DFT results

α-AlF3(01-12) with one added AlF3 unit, reaction Al(CO)2* + 3 F* → AlF3(CO)2(g) at the added Al atom (originally bonded to 5 F), 1.92 nm² cell; HSE06-D3(BJ)//r²SCAN+rVV10 (remark: not checked against measurements; a state may be metastable); desorption energy of the etch product 2.09 eV
substitutional In at the Ta site 1.3 Å below the Al-terminated Al3Ta(110) surface, In displaced from the lattice site after relaxation; rev-vdW-DF2; height of In above the clean surface's top atoms 0.79 Å; displacement of In from the lattice site 2.05 Å; distance from In to the nearest Al 2.79 Å; Bader charge of In -0.43 e; largest displacement of a host atom 0.20 Å
amorphous InGaZnO4 quenched at 3 K/ps, O atom (bonded to 2 In and 2 Zn; 3.83 Å from the defect) at interstitial H (charge -1; as a hydroxyl; nearest metals Ga at 2.4 Å, Ga at 2.4 Å, Zn at 2.5 Å, In at 3.1 Å and In at 3.2 Å); r2SCAN (remark: such values missed their lab check; a learned potential made the glass; metals trap two of the electrons, and in HSE06 such forms are almost never as stable as charge +1; includes a lasting rearrangement of the glass; the sign means little, as η is near 1); quadrupole coupling C_Q of ¹⁷O -2.88 MHz; field-gradient asymmetry η 0.90
one H2 molecule on free-standing graphene with a divacancy; r²SCAN+rVV10 (remark: r2SCAN+rVV10 missed its lab check on the few such cases measured; bonds of the sheet break open; one such state, which may not be the lowest); energy relative to the free gas (dissociated and chemisorbed) -2.47 eV
gaseous MoHI3; ωB97M(2)//PBE0-D3(BJ); energy of the broken-symmetry singlet relative to the triplet 32.6 kJ/mol
gas-phase reaction Ga(dmap) → Ga + dmap, dmap: 1-dimethylamino-2-propoxo; a collision-limit estimate on PBE0-D3(BJ) (remark: not checked against measurements); log10 of an upper bound on the high-pressure rate constant in s⁻¹ (200 °C) -27.9; log10 of an upper bound on the high-pressure rate constant in s⁻¹ (300 °C) -20.0; log10 of an upper bound on the high-pressure rate constant in s⁻¹ (400 °C) -14.5
O vacancy near the interface of nitrided SiO2 on Si(001), 0.2 Å into the amorphous SiO2 from interface 1, total charge 0, reaction: Si-Si + H2 → Si-H + H-Si; r²SCAN + harmonic transition-state theory (remark: one path at one site in one model; an end point may not be fully relaxed; only H's modes are counted; no tunnelling; not checked against measurements); kinetic isotope effect on the forward rate, hydrogen over deuterium (at 125 °C) 4.3; kinetic isotope effect on the forward rate, hydrogen over deuterium (at 400 °C) 2.8; kinetic isotope effect on the reverse rate, hydrogen over deuterium (at 125 °C) 4.8; kinetic isotope effect on the reverse rate, hydrogen over deuterium (at 400 °C) 2.5
V_O–F complex near the a-SiO2/a-InGaZnO4 interface, model 2, at a depth of 0.5 Å in amorphous InGaZnO4 from interface 2; HISS (remark: one site in one model; shallow levels aren't counted); stable charge across the gap of amorphous InGaZnO4 1 e
N on O's site in amorphous In-Ga oxide (In:Ga = 1:1), at an O site originally bonded to Ga at 1.82 Å, In at 2.03 Å, Ga at 2.11 Å, Fermi level at the conduction band minimum, against ½N2 and ½O2; HSE06 (relaxed in HSE06) (remark: a learned potential made the glass; not checked against measurements, and a related check on crystals missed; one site in one model; includes a lasting rearrangement of the glass); formation energy (charge 0) 4.61 eV; formation energy (charge -1) 3.59 eV
monoclinic (P21/c) Hf0.5Zr0.5O2 with Al on 12.5% of the cation sites and compensating vacancies on 3.12% of the O sites, clamped to the polar phase's (001) plane at -2% biaxial strain, in its own lowest orientation, one quasi-random Hf14Zr14Al4O62 cell; r²SCAN+rVV10 (remark: not checked against measurements); calculated band gap (counting any defect levels) 4.30 eV
amorphous Al2O3 with 7.2 OH/nm², reaction [C6H6N]* + MoCp2H2 → H* + [C6H6N]MoH(C5H5)2 (MoCp2H2 = bis(cyclopentadienyl)dihydridomolybdenum) at a full inhibitor layer of aniline (bound by aniline + OH* → C6H6N* + H2O; 4.5 per nm²), less one molecule per cell,, lateral cell area 1.11 nm², under 10 Pa of gas; transition-state theory on r²SCAN+rVV10 (remark: not checked against measurements; from a constrained structure, not a true saddle; one patch of a glass that a learned potential made; the slab has a lower form; with estimated vibrations); log10 of the net rate per site in s⁻¹, ignoring competing reactions (150 °C) -29.3; log10 of the net rate per site in s⁻¹, ignoring competing reactions (250 °C) -23.9; log10 of the net rate per site in s⁻¹, ignoring competing reactions (350 °C) -20.1
NbSi2 [P6422], (10-11) surface, outer planes as cut: NbSi/Si/Si2/Si at depths of 0.0/0.5/1.2/1.8 Å; rev-vdW-DF2 (remark: not checked against measurements); surface energy (at mid-range chemical potentials) 2.40 J/m²; surface energy (Si-poor limit) 2.48 J/m²; surface energy (Si-rich limit) 2.32 J/m²
adsorbed-state conversion of Ti(NH)F into Ti(HF)N on (100)-oriented TiN with nitrogen/titanium surface termination; harmonic transition-state theory on optB88-vdW//rev-vdW-DF2 (remark: the same calculation in rev-vdW-DF2 missed its lab check on barriers; probably too high; no saddle, and the path may rise further; a reactant or product has no intact minimum); log10 of the forward rate constant in s⁻¹ (200 °C) -15.9; log10 of the forward rate constant in s⁻¹ (300 °C) -10.6; log10 of the forward rate constant in s⁻¹ (400 °C) -6.9
net ALD reaction TiI4(g) + 4 SiH4(g) → TiSi2(s) + 8 H2(g) + 2 SiI2(g); ωB97M-V with measured sublimation enthalpies and rev-vdW-DF2's formation energy of the solid (remark: this method missed its lab check); reaction enthalpy at 298 K 1.37 eV
substitutional N on the O site in the Pt(111)/m-HfO2(010)/Pt(111) metal–insulator–metal stack, 1.3 Å from the outermost atomic plane of the electrode at interface 1, coordinated by 2 Hf and 1 Pt, 9.4×10¹³ cm⁻²; LAK (remark: one site in one model; the defect moves or rebonds away from this site; run without spin; not checked against measurements); formation energy at the electrode's Fermi level (against N2 molecules and O2 molecules) 3.07 eV
reaction MoH2(Cp)* → MoH2* + (Cp)* on Si-terminated hexagonal MoSi2(10-11); rev-vdW-DF2 (remark: this method puts whole depositions too far uphill; the surface itself rearranges; an adsorbed atom has sunk below the surface); reaction energy (each species adsorbed separately) 2.23 eV
substrate-free HfO2 film 6 cation layers thick, cut parallel to the (-111) plane of the monoclinic P21/c crystal, Hf-site Nd doping in the second metal layer, 2 Nd and 1 vacant O site per 44 Å² of film, uncapped; r²SCAN+rVV10 (remark: not checked against measurements; the k-mesh can miss a band edge; 4f levels left out); ionisation energy (face near the dopants) 6.34 eV; ionisation energy (far face) 6.26 eV; electron affinity (face near the dopants) 2.68 eV; electron affinity (far face) 2.59 eV; calculated band gap (counting any surface states) 3.66 eV
Si32C16O48H32 supercell representing OSG (SiCOH) with one CH2 bridge per three oxygen bridges, one CO2 molecule, bottleneck of one supercell, Si9C1O8 ring, centered 2.24 Å from the nearest atom of the pristine host, shortest guest–host distance 2.08 Å for O···H; rev-vdW-DF2 on r²SCAN+rVV10 geometries (remark: not checked against measurements; the glass is a bond-switching model; a lower path may be missing); barrier to permeation (highest point of the easiest path through the glass, relative to the free gas) 1.05 eV; barrier to diffusion (highest point of the easiest path through the glass, relative to the lowest site) 1.44 eV
Mo-terminated A15 Mo3Si(001) / 2.8 O atoms per nm² / Mo2Si-terminated A15 Mo3Si(001) junction, lower layer first, close-packed rows parallel; PBEsol (remark: the same calculation in r2SCAN missed its lab check; an idealized interface); work of separation (at the weakest cut) 4.05 J/m²
near-interface Si vacancy in SiO2/Si0.75Ge0.25(001) with the Si0.75Ge0.25 strained to match Si, in the Si0.75Ge0.25, 0.6 Å away from interface 2, site bonded to 2 oxygen and 2 silicon atoms; HSE06 (remark: one site in one model; one charge is only metastable; includes a wider rearrangement of the stack; not converged with the cell's size; this method missed its lab check; includes rebonding); mass-weighted displacement ΔQ between the charge states (0/-2) 7.7 amu^½ Å
V_O in amorphous In-Ga-Zn-O (In:Ga:Zn = 2:3:1 at. ratio); HSE06 + transition-state theory with r²SCAN prefactors (remark: a learned potential made the glass; not checked against measurements); standard deviation over samples of the activation energy of the defect's diffusivity (charge +2, 100 to 400 °C) 0.31 eV
wurtzite GaN with B on 4.17% of the cation sites, (0001) film at +1% biaxial strain, one quasi-random Ga46B2N48 cell, lowest unconstrained path found for polarization reversal in 48 formula units; HSE06 on r²SCAN+rVV10 geometries (remark: not checked against measurements); switching barrier 102.3 meV per formula unit
Si(110)/SiO2/HfO2 system, Si dangling bond (backed by three Si, a centre of the Pb family) near the interface, 0.9 Å into the Si from interface 1, the upper (110) face of Si against SiO2, total charge 0, reaction: Si• + H2 → Si-H + H; LC-ωPBE (remark: one path at one site in one model; the released atom ends up bonded, not free; the same calculation in HSE06 missed its lab check); forward barrier 1.30 eV; reverse barrier 0.86 eV; reaction energy (final less initial state) 0.44 eV
amorphous HfO2 on an amorphous InGaZn4O7 substrate, Hf atom (bonded to 5 O at 2.02 to 2.42 Å and 1 N at 2.16 Å; bonded to the added N; 0.3 Å into the amorphous HfO2 from the interface) at an O vacancy with added NH (charge 0; 1.2 Å into the amorphous InGaZn4O7 from the interface) in a stack; HSE06 ΔSCF (remark: atoms' shifts narrowly missed their lab check; one small model of the interface; the frozen core made Hf's shifts 21% too large in test molecules); core-level Hf 4f binding-energy shift (relative to the mean line inside the amorphous HfO2 without the defect) -0.05 eV
gaseous GaH2(NiPr2), name: (diisopropylamido)dihydridogallium; binary-encounter-Bethe (BEB) theory on Hartree-Fock orbitals with an ωB97M-V threshold (remark: not checked against measurements); electron-impact ionization rate coefficient (Maxwellian electrons, kT = 2 eV) 5.7e-16 m³/s; electron-impact ionization rate coefficient (Maxwellian electrons, kT = 3 eV) 4.1e-15 m³/s; electron-impact ionization rate coefficient (Maxwellian electrons, kT = 5 eV) 2.7e-14 m³/s; electron-impact ionization rate coefficient (Maxwellian electrons, kT = 10 eV) 1.4e-13 m³/s
gaseous Ge(SH)4, name: tetrakis(sulfanyl)germane; ωB97M-V//ωB97X-D3(BJ) (remark: not checked against measurements); vertical ionization energy 9.61 eV; adiabatic ionization energy 9.03 eV; adiabatic electron affinity 1.05 eV; anion vertical detachment energy 2.51 eV
H-transfer step from adsorbed CH3CHOH to the Ir(111) surface, CH3CHOH* → CH2CHOH* + H*; RPBE//rev-vdW-DF2 (remark: not checked against measurements); reaction energy (each species adsorbed separately) 0.01 eV
isolated neutral He–Ti atom pair, lowest electronic state found, relative to the separated-atom limit; scalar-relativistic PBE0 (remark: not checked against measurements); interaction energy (0.05 Å apart) 8932.0 eV; interaction energy (0.07 Å apart) 5683.3 eV; interaction energy (0.1 Å apart) 3380.7 eV; interaction energy (0.125 Å apart) 2392.1 eV; interaction energy (0.15 Å apart) 1783.1 eV; interaction energy (0.2 Å apart) 1092.5 eV
reaction Al(C2H5)2(Cp)* → Al(C2H5)(Cp)* + C2H5* on Al-terminated θ-CuAl2(001); RPBE//rev-vdW-DF2 (remark: this method puts whole depositions too far uphill; a bond is so stretched that an adsorbate may be little more than its pieces); reaction energy (each species adsorbed separately) -0.75 eV
layered hexagonal AlN co-doped with 25 cat% Mg and 12.5 cat% Ta, held flat, in-plane lattice fixed to that of wurtzite (0001) at -1% biaxial strain, one Al30Mg12Ta6N48 special quasirandom structure; r²SCAN+rVV10 (remark: not checked against measurements); lattice constant a 3.185 Å; lattice constant c 4.518 Å
polar Pca2₁ phase of Hf0.5Zr0.5O2 with 6.25 cat.% Gd and compensating vacancies on 1.56% of O sites, film orientation (001), biaxial strain 0%, one Hf15Zr15Gd2O63 SQS, switching path: uniform, via Pbcm, oxygen through the cation planes; PBEsol (remark: the same calculation in r2SCAN+rVV10 missed its lab check; real films switch at far lower fields); intrinsic coercive field from the path's steepest slope (forward) 17.3 MV/cm; intrinsic coercive field from the path's steepest slope (backward) 16.8 MV/cm
decomposition of adsorbed Mo(NH3)(CO) to adsorbed Mo(CO) and NH3 over the Mo/N-terminated (001) surface of β-Mo2N; harmonic transition-state theory on optB88-vdW//rev-vdW-DF2 (remark: the same calculation in rev-vdW-DF2 missed its lab check on barriers; the program warned about an electronic state); log10 of the backward rate constant in s⁻¹ (300 °C, per site at unit coverages) 4.5